| Formula | Method | Shortest C–Rh bond length between adsorbate and surface [Å] | Longest C-C bond length in the adsorbate [Å] |
|---|---|---|---|
| cyclo[CCCHCHCCHCHCH](ads) on Rh(111) | rev-vdW-DF2 | 1.99 | 1.48 |